Calculated properties

Crystal & Space group & Case & Method & Result \\
\hline
HfNi2Al5 & I4/mmm & - & r2SCAN meta-GGA & density ρ 6.28 g/cm3; decomposition energy (negative if stable) 14 meV atom⁻¹; cohesion energy 4.79 eV/atom; density of states at the Fermi level 0.28 per eV per atom \\
NaRh4As12 & Im-3 & - & DFT (PBEsol) & net magnetic moment μ 0.00 μB/atom \\
Ti11OsB24 & R-3m & (01-12) face & r2SCAN meta-GGA & surface energy 3.42 J/m^2 \\
hexagonal ditantalum nitride & P-31m & (10-11) face & r2SCAN+rVV10 & surface energy 3.30 J/m^2 \\
GaGeO3 & R-3 & - & HSE06 hybrid DFT & minimum direct CB1–CB2 splitting near the CBM (HSE06, up to 5 eV) 2.48 eV \\
ZnInAsTe & R3m & - & r2SCANh & mean atomic volume 28.4 Å3/atom \\
TaMn & Pm-3m & (110) face, spin polarisation off & r2SCAN meta-GGA & surface energy 3.32 J/m^2 \\
MgRh3B2 & P6/mmm & point defect V_Mg^0 & r2SCAN meta-GGA & vacancy-induced Δμ_tot 0.00 Bohr magnetons \\
Fe5Ge & P-3m1 & interstitial B & r2SCAN meta-GGA & binding energy of a single interstitial B atom -1.19 eV; excess volume of the cell with one added B atom over the pristine cell 7.3 Å³; change in total magnetic moment of the cell on adding one B atom -1.5 Bohr magnetons \\
MgPtAl2 & Cmcm & - & r2SCAN meta-GGA & bulk modulus 106 GPa \\
GeSi7 & P-43m & (100) face & r2SCAN+rVV10 & surface energy 1.70 J/m^2 \\
Mg4Mo2O9 & C2/c & - & derived from displacements and Berry phases for the dielectric response (r2SCAN) & mean polar phonon frequency 178 cm^-1 \\